cubic IrRuSc₂ [Fm3̄m]
functional: r2SCAN+SOC
ΔHf: -0.90 eV atom⁻¹

orthorhombic CaNi₂O₅ [Pmmn], (100) surface, slab thickness = 3.6 Å
functional: r2SCAN
⟨dNN⟩: 1.742 Å
film thickness t from the outermost nuclear positions: 2.516 Å
minimum interatomic distance: 1.450 Å

tetragonal Ag₈Pd [I4/mmm], (110) surface, slab thickness = 12.1 Å
functional: LDA
density of states within about 0.2 eV of the Fermi energy: 0.238 states/eV per atom

Na2ScO6I [R-3]
functional: r2SCAN+D3(BJ)
volume: 11.5 Å^3/atom

Cd4Se3Te [P3m1], Bi substituting for Se (site 1 of 6), 1 in 18
functional: PBEsol
remark: doubtful
net μ_spin per cell: 0.337 μB
largest atomic spin magnetic moment: 0.084 μB

tetragonal AgAs₄Cu₃O₄Th₄ [I4̄2m]
functional: MACE-MPA-0 (machine-learned potential)
shear sound speed (polycrystalline): 2.472 km/s
Debye temperature from elastic constants: 319.6 K

orthorhombic PdRu₃Si₃Zr₂ [Amm2]
functional: r2SCAN
volume: 15.2 Å^3/atom

Ir3Si2 [P-3m1], (11-20) surface, 7.9 Å film
functional: r2SCAN+SOC
calculated band gap: 0.00 eV

hexagonal PtSi₃Y₂ [P6/mmm], cobalt substituting for platinum (Co_Pt), 1 in every 4 substituted
functional: r2SCAN
substitution energy E_sub: 1.75 eV

monoclinic thallous carbonate (Tl₂CO₃) [C2/m], neutral oxygen-site vacancy (V_O) (site 2 of 2), supercell of 36 atoms
functional: HSE06
calculated widest gap in the density of states around EF: 2.201 eV
calculated E_LUMO − E_HOMO: 2.201 eV

trigonal Mo₃S₇SeTa [P3m1], arsenic substituting for sulfur (As_S) (site 3 of 7), 1 in every 28 substituted
functional: HSE06+D3(BJ)
substitution energy E_sub: 2.56 eV

Ca₂O₄V, (010)-oriented film, film thickness ~14 Å, plane indexed on the ordered lattice
functional: LDA
ionization energy: 2.60 eV

monoclinic CoCuF₆ [C2/m], silver substituting for copper (Ag_Cu), 1 in every 4 substituted
functional: HISS
remark: doubtful: the run may have ended in a false, metastable or unconverged electronic or spin state
calculated widest gap in the density of states around EF: 3.519 eV
calculated E_LUMO − E_HOMO: 3.519 eV
net μ_spin per cell: 18 μB

rhombohedral ordered HfGa₀.₅Al₁.₅ [R3̄m], zirconium substituting for hafnium (Zr_Hf), 1 in every 8 substituted
functional: PBEsol
density of states within about 0.4 eV of the Fermi energy: 0.362 states/eV per atom

tetragonal I₄SeTl₂ [I4/mmm], (101) surface, slab thickness = 11.7 Å
functional: LDA
E_vac − E_CBM: 4.17 eV

hexagonal ordered LaNiGe₀.₅Si₀.₅ [P6̄m2], neutral silicon-site vacancy (V_Si), supercell of 24 atoms
functional: r2SCAN
density of states within about 0.4 eV of the Fermi energy: 0.869 states/eV per atom